DFT results

We ran r2SCAN+rVV10 on a vacuum-separated ZrO2 (001) slab containing 8 cation planes and constructed from the non-centrosymmetric orthorhombic structure (space group Pca2_1) (bare slab, polar direction along c, face labels follow the polarization of the bulk-truncated structure) (remark: not checked against measurements; the film left that phase as it relaxed, and what it became depends on the search) and found that its bond length averaged over cation layer 1 counting inward from the face toward which the polarization points is 2.065 Å, its bond length averaged over cation layer 2 counting inward from the face toward which the polarization points is 2.126 Å, its bond length averaged over cation layer 3 counting inward from the face toward which the polarization points is 2.137 Å, its bond length averaged over cation layer 4 counting inward from the face toward which the polarization points is 2.139 Å, its bond length averaged over cation layer 5 counting inward from the face toward which the polarization points is 2.139 Å and its bond length averaged over cation layer 6 counting inward from the face toward which the polarization points is 2.135 Å.
We ran r2SCAN+rVV10 on a vacuum-separated Hf0.5Zr0.5O2 (111) slab containing 5 cation planes and constructed from the non-centrosymmetric orthorhombic structure (space group Pca2_1) (polar axis c, Hf and Zr in alternate planes, with 1 × (O replaced by N on the positive face and O replaced by F on the negative face) per 45 Å² cell) (remark: not checked against measurements) and found that its bond length averaged over cation layer 1 counting inward from the face toward which the polarization points is 2.114 Å, its bond length averaged over cation layer 2 counting inward from the face toward which the polarization points is 2.150 Å, its bond length averaged over cation layer 3 counting inward from the face toward which the polarization points is 2.138 Å, its bond length averaged over cation layer 4 counting inward from the face toward which the polarization points is 2.138 Å and its bond length averaged over cation layer 5 counting inward from the face toward which the polarization points is 2.115 Å.
We ran r2SCAN+rVV10 on a vacuum-separated HfO2 (111) slab containing 5 cation planes and constructed from the non-centrosymmetric orthorhombic structure (space group Pca2_1) (c as the polar axis, biaxial strain of +1.5%, OH⁻/H⁺ adsorbed on the positive/negative polar surfaces, 1 each per 46 Å²) (remark: not checked against measurements) and found that its bond length averaged over cation layer 1 counting inward from the face toward which the polarization points is 2.129 Å, its bond length averaged over cation layer 2 counting inward from the face toward which the polarization points is 2.137 Å, its bond length averaged over cation layer 3 counting inward from the face toward which the polarization points is 2.140 Å, its bond length averaged over cation layer 4 counting inward from the face toward which the polarization points is 2.139 Å and its bond length averaged over cation layer 5 counting inward from the face toward which the polarization points is 2.117 Å.